First-principles data

At the DFT (PBE) level, Mn2Hg2S3Se (R3m) (remark: not the ground state) shows a calculated density of 5.642 g/cm³, a mean NN distance of 2.467 Å, a cell length a of 4.163 Å, a cell parameter along the c axis of 40.38 Å and an avg. NN distance at the Mn site (4 neighbors) of 2.486 Å.
According to DFT (PBE), In2AlP2As (P3m1) has an elastic constant C13 of 33.00 GPa, an elastic constant C33 of 123.4 GPa, an elastic constant C44 of 29.27 GPa, a VRH Poisson's ratio of 0.272, an empirically predicted hardness HV of 5.019 GPa and a longitudinal acoustic velocity (polycrystalline average) of 4.975 km s⁻¹.
At the DFT (PBE) level, LaNdBi2 (R-3m) (biaxial ε∥ = -3%, (0001) plane) shows an average volume per atom of 35.0 Å³/atom.
According to r2SCAN+rVV10, Ti3WGe3Si5 (P2) has a density of states N(E) averaged over approximately EF ± 0.4 eV of 0.304 states/eV per atom.
At the DFT (PBEsol) level, calcium sulfide (CaS) (Fm-3m) (lattice parameters set to CaSe values) shows a mean NN distance of 2.938 Å and an avg. NN distance at the S site (6 neighbors) of 2.938 Å.
At the PET-OMAD-S (machine-learned potential) level, tantalum pentoxide (Ta2O5) (Pmmn) (+1.5% [001] uniaxial strain) (remark: doubtful) shows a strain energy of 3.543 meV/atom and a tension-positive uniaxial stress of 4.610 GPa.
At the r2SCAN+rVV10 level, CdPbSe2 (P4mm) shows an average volume per atom of 27.6 Å³/atom.
At the LAK level, Ti3Se4Te2 (P-3m1) (lattice parameters set to Hf3Se4Te2 values) (remark: doubtful) shows a density of states N(E) averaged over approximately EF ± 0.2 eV of 0.276 states/eV per atom.
At the DFT (PBEsol) level, LaZn5 (P6/mmm) (biaxial ε∥ = -1.6%, (0001) plane) shows a density of states N(E) averaged over approximately EF ± 0.2 eV of 0.366 states/eV per atom and an avg. in-plane stress (+ = tension) of -2.684 GPa.
At the DFT (PBEsol) level, Cs4As3Cl3 (Cm) shows a mean first-shell distance at the As site of 2.297 Å.
At the DFT (PBE) level, Hf4NbC5 (R-3m) (lattice parameters set to Ta4NbC5 values) shows a density of states N(E) averaged over approximately EF ± 0.2 eV of 0.222 states/eV per atom.
At the PET-OMat-S (machine-learned potential) level, Mg6As3Bi (R-3m) shows a formation enthalpy of -0.35 eV atom⁻¹.
At the DFT-LDA level, HfMo2N3 (P-3m1) shows a density of states N(E) averaged over approximately EF ± 0.2 eV of 0.490 states/eV per atom.
According to r2SCAN meta-GGA, Al4Ga3As7 (R3m) (under +1.5% shear between [1-100] and [0001]) has a calculated smallest valence-to-conduction band gap at the same k-point of 1.204 eV.
According to r2SCAN meta-GGA, VZn2Ge (P4/mmm) has a density of states N(E) averaged over approximately EF ± 0.2 eV of 0.448 states/eV per atom, a Fermi velocity averaged over the Fermi surface of 4.845 10⁵ m/s, a spin polarisation in the vicinity of the Fermi level of 32.81 % and a maximum atom-resolved spin moment of 1.629 μB.
According to PBE+D3(BJ), strontium subnitride (Sr2N) (R-3m) has an average volume per atom of 28.6 Å³/atom.